First-principles data

Calculations on In2PAs (P-4m2, tetragonal) (under biaxial strain of +1% in the (001) plane) with PBE+D3(BJ) yield an energy relative to the unstrained structure of 1.210 meV atom⁻¹ and an average in-plane stress (tensile positive) of 0.729 GPa.
Calculations on HfTi3O8 (Cm) (-1% biaxial strain in the (100) plane) with DFT (PBE) yield an energy relative to the unstrained structure of 2.253 meV atom⁻¹ and an average in-plane stress (tensile positive) of -2.621 GPa.
Calculations on cadmium metastannate (CdSnO3) (C2/m, monoclinic) (ε_biax = -3% in the (010) plane, all other strains zero) with MACE-MPA-0 (machine-learned potential) yield an energy relative to the unstrained structure of 19.50 meV atom⁻¹ and an average in-plane stress (tensile positive) of -7.493 GPa.
Calculations on GaIn2N2As (P3m1, trigonal) (uniaxial strain ∥ [0001]: +1%) with DFT (PBE) yield an energy relative to the unstrained structure of 0.776 meV atom⁻¹ and a uniaxial stress (tension positive) of 1.420 GPa.
With DFT (PBEsol), we obtain for a 2D sheet of Bi3Sb3SeS2Te6 (biaxial in-plane strain ε = +0.8%) an energy relative to the unstrained structure of 0.776 meV atom⁻¹ and an avg. in-plane σ_2D (tension > 0) of 0.621 N/m.
With DFT (PBE), we obtain for alpha-Si3N4 (P31c) (-0.5% biaxial strain in the (0001) plane) an energy relative to the unstrained structure of 0.847 meV atom⁻¹ and an average in-plane stress (tensile positive) of -2.380 GPa.
With DFT (PBE), we obtain for PdAuPb4 (I422) (+1.2% biaxial strain in the (001) plane) (remark: doubtful) an energy relative to the unstrained structure of 1.644 meV atom⁻¹.
Calculations on Zn5CdS6 (R3m, rhombohedral) (uniaxial strain ∥ [0001]: +1%) with Stillinger-Weber (force field) yield an energy relative to the unstrained structure of 0.518 meV atom⁻¹ and a uniaxial stress (tension positive) of 0.787 GPa.
With PET-OMAD-S (machine-learned potential), we obtain for PbInNb6 (Pm-3, cubic) (ε_biax = +3% in the (001) plane, all other strains zero) an energy relative to the unstrained structure of 31.14 meV atom⁻¹ and an average in-plane stress (tensile positive) of 8.326 GPa.
With DFT (PBE), we obtain for Ta3CN2 (Amm2) (+1.5% biaxial strain in the (010) plane) an energy relative to the unstrained structure of 9.519 meV atom⁻¹ and an average in-plane stress (tensile positive) of 8.524 GPa.
Calculations on 2H-SiGe (under uniaxial strain of -3.6% in the [0001] direction, other dimensions fixed) with DFT-LDA yield an energy relative to the unstrained structure of 18.15 meV atom⁻¹ and a uniaxial stress (tension positive) of -8.090 GPa.
With PET-OMAD-S (machine-learned potential), we obtain for Hf3C2N (C2/m, monoclinic) (ε_biax = +2.25% in the (010) plane, all other strains zero) an energy relative to the unstrained structure of 21.17 meV atom⁻¹ and an average in-plane stress (tensile positive) of 12.10 GPa.
With PET-OMat-S (machine-learned potential), we obtain for Co6MoW (P-6m2, hexagonal) (uniaxial strain ∥ [0001]: -2%) an energy relative to the unstrained structure of 6.049 meV atom⁻¹ and a uniaxial stress (tension positive) of -8.536 GPa.
Calculations on Ga2Al3As5 (I-4m2) (+1.6% biaxial strain in the (001) plane) with GFN1-xTB (tight binding) yield an energy relative to the unstrained structure of 2.687 meV atom⁻¹ and an average in-plane stress (tensile positive) of 1.158 GPa.
With PET-OMAD-S+D3(BJ) (machine-learned potential), we obtain for Mo3WS8 (P-6m2, hexagonal) (under biaxial strain of +1% in the (0001) plane) an energy relative to the unstrained structure of 3.067 meV atom⁻¹ and an average in-plane stress (tensile positive) of 2.957 GPa.
With PET-OMAD-S (machine-learned potential), we obtain for CaFCl (P63/mmc, hexagonal) (uniaxial strain ∥ [1-100]: +1.5%) an energy relative to the unstrained structure of 0.769 meV atom⁻¹ and a uniaxial stress (tension positive) of 0.899 GPa.
Calculations on hafnium oxide (HfO2) (P42/nmc, tetragonal) (uniaxial strain ∥ [001]: +1%) with DFT (PBEsol) yield an energy relative to the unstrained structure of 0.922 meV atom⁻¹ and a uniaxial stress (tension positive) of 3.078 GPa.
Calculations on monoclinic dicopper tin trisulfide (under biaxial strain of -1.6% in the (100) plane) with MACE-MPA-0 (machine-learned potential) yield an energy relative to the unstrained structure of 4.057 meV atom⁻¹ and an average in-plane stress (tensile positive) of -2.023 GPa.
With GFN1-xTB (tight binding), we obtain for Ni3PdSi4 (Pm, monoclinic) (under biaxial strain of +2% in the (100) plane) (remark: doubtful: it relaxed to a cell whose proportions differ from the given one's by over 8%) an energy relative to the unstrained structure of 4.243 meV atom⁻¹ and an average in-plane stress (tensile positive) of 1.929 GPa.
With MACE-MPA-0+D3(BJ) (machine-learned potential), we obtain for zinc metastannate (ZnSnO3) (C2/m, monoclinic) (under uniaxial strain of +3.6% in the [010] direction, other dimensions fixed) an energy relative to the unstrained structure of 12.67 meV atom⁻¹ and a uniaxial stress (tension positive) of 8.778 GPa.
Calculations on tetragonal zirconium oxysulfide (P4/nmm, tetragonal) (uniaxial strain ∥ [110]: +2%) with MACE-MPA-0 (machine-learned potential) yield an energy relative to the unstrained structure of 3.175 meV atom⁻¹ and a uniaxial stress (tension positive) of 3.570 GPa.
Calculations on Sn3Si4Ge7 (R3m, rhombohedral) (under biaxial strain of +0.5% in the (0001) plane) with GFN1-xTB (tight binding) yield an energy relative to the unstrained structure of 0.459 meV atom⁻¹ and an average in-plane stress (tensile positive) of 0.619 GPa.
Calculations on ZrTi3O8 (P-4m2) (+3% uniaxial strain along [001]) with DFT (PBE) yield an energy relative to the unstrained structure of 3.819 meV atom⁻¹ and a uniaxial stress (tension positive) of 3.314 GPa.
With PET-OMat-S (machine-learned potential), we obtain for Na2LiClBr2 (P3m1) (-1% biaxial strain in the (0001) plane) an energy relative to the unstrained structure of 0.667 meV atom⁻¹ and an average in-plane stress (tensile positive) of -0.447 GPa.